DFT results

The band of the antisymmetric C-H stretch of CH2 bonded to C and O (the higher in wavenumber of 2 such; one mode per cell) at the reacting site after the step O-HfCl3* + glycol → O-HfCl2(OCH2CH2OH)* + HCl (earlier: HfCl4 binds at O-H and loses Cl as HCl) on α-cristobalite SiO2(101) with 4.9 single silanols per nm² (1.6 nm² cell) was studied in PBEsol (remark: not checked against measurements; another conformer than in r2SCAN+rVV10; the product may have lower forms; rough, from few k-points), where its in-plane IR intensity per cell (x + y) equals 13 km/mol.
Within HSE06 ΔSCF on r2SCAN geometries, Mg on Zr's site next to Si on Zr's site in monoclinic ZrO2 (P21/c) (charge -2, atom: Si with 4 O at 1.64 to 1.73 Å and 1 Mg at 2.87 Å, part of the defect) (remark: such values missed their lab check; the frozen core may make Si's shifts 10 to 20% too large) is found to have a Si 2p XPS chemical shift vs. Si on the Zr site (q = 0) of -0.70 eV.
Within rev-vdW-DF2, the reaction Ni(dmap)2(g) + 5/3 Al(CH3)3(g) → NiAl(s) + 2/3 AlH2(dmap)(g) + 4/3 CH3N(CH3)CH2C(CH3)O(g) + 5 CH3(g) (dmap: 1-dimethylamino-2-propoxide) (remark: this method missed its lab check, putting depositions too far uphill) is found to have an electronic reaction energy ΔE$_r$ of 7.53 eV, a reaction Gibbs energy at 200 °C with all gaseous species at partial pressures of 1 bar of 3.64 eV, a reaction Gibbs energy at 300 °C with all gaseous species at partial pressures of 1 bar of 2.96 eV and a reaction Gibbs energy at 400 °C with all gaseous species at partial pressures of 1 bar of 2.29 eV.
substitutional Sc at the Ti site 3.1 Å below the Si/Ti-terminated TiSi(210) surface (axes b < c < a) was studied in rev-vdW-DF2 (remark: this method missed its lab check on pure metals), where its E$_f$(Sc_Ti) with respect to solid Sc and Ti equals 0.12 eV and its segregation energy ΔE$_{seg}$ referenced to a like site 5.1 Å beneath the surface (negative values favour this site) equals -0.06 eV.